DFT results

When Au2Cu3In (space group P-62m) is calculated with optPBE-vdW (remark: doubtful: it includes the strain energy of another functional's geometry), the formation energy is 0.02 eV per atom.

We ran r²SCAN+D3(BJ) on Ta2TiPt2Se10 (space group Cm) and found that its formation energy is -0.78 eV per atom.

We ran r2SCAN meta-GGA on LiCuNb2Se6 (space group R3) and found that its formation energy is -0.78 eV per atom.

We ran SOGGA on Sc6SnPbS (space group P3m1) and found that its formation energy is -0.76 eV per atom.

We ran HSE06 hybrid DFT on Mg5ZnGa6 (space group Immm) (remark: doubtful: it includes the strain energy of another functional's geometry) and found that its formation energy is -0.10 eV per atom.

When MgHg2Se3 (space group Cm) is calculated with r2SCAN meta-GGA, the formation energy is -0.65 eV per atom.

When Cs2MoOBr5 (space group I4mm) is calculated with DFT-LDA (remark: doubtful: it includes the strain energy of another functional's geometry), the formation energy is -1.71 eV per atom.

When Zr3MoAl2N2 (space group P3m1) is calculated with HSE06 hybrid DFT (remark: doubtful: it includes the strain energy of another functional's geometry), the formation energy is -0.92 eV per atom.

We ran PET-MAD-S 1.6+D3(BJ) (machine-learned potential) on a 2D sheet of Sb6S4Te5 (space group Cm) (1-layer) and found that its formation energy is -0.13 eV per atom.

When NbMoS2Se2 (space group Cm) is calculated with r²SCAN+D3(BJ)-ATM, the formation energy is -1.01 eV per atom.

We ran SevenNet-l3i5 (machine-learned potential) on MgYCu4 (space group F-43m) and found that its formation energy is -0.24 eV per atom.

We ran MACE-MPA-0 (machine-learned potential) on Rh3GeBi2 (space group Cmc21) and found that its formation energy is -0.33 eV per atom.

We ran PET-OMAD-S (machine-learned potential) on vacancy-ordered double perovskite Rb2HfCl6 (space group Fm-3m) and found that its formation energy is -2.03 eV per atom.

We ran GGA-PBEsol on MgScPt (space group P-62m) and found that its formation energy is -0.85 eV per atom.

When Ti2TeSe6 (space group C2/m) is calculated with MS-B86bl (remark: doubtful: it includes the strain energy of another functional's geometry), the formation energy is -0.71 eV per atom.

We ran HSE06 hybrid DFT on Ti2NbCu12 (space group I4/m) (remark: doubtful: it includes the strain energy of another functional's geometry) and found that its formation energy is 0.05 eV per atom.

When Hf4AlC2Se (space group P-6m2) is calculated with MACE-MPA-0 (machine-learned potential), the formation energy is -0.95 eV per atom.

We ran r²SCAN+SOC on TaRh3 (space group P63/mmc) and found that its formation energy is -0.62 eV per atom.

When VIn3O6 (space group R3) is calculated with r2SCAN meta-GGA, the formation energy is -2.03 eV per atom.

When Nb4AuSiC2 (space group P-6m2) is calculated with MACE-MPA-0 (machine-learned potential), the formation energy is -0.51 eV per atom.

We ran r2SCAN meta-GGA on Mg4CoIr3Sn4 (space group I-42m) and found that its formation energy is -0.30 eV per atom.

When Ca4BiTe2I (space group I4/mmm) is calculated with vdW-DF2 (remark: doubtful: it includes the strain energy of another functional's geometry), the formation energy is -1.53 eV per atom.

We ran GGA-PBEsol on Ba2SrFeO6 (space group I4/m) and found that its formation energy is -2.17 eV per atom.

We ran PBEsol+D3 on SrCuBi (space group P4/nmm) (remark: doubtful: it includes the strain energy of another functional's geometry) and found that its formation energy is -0.48 eV per atom.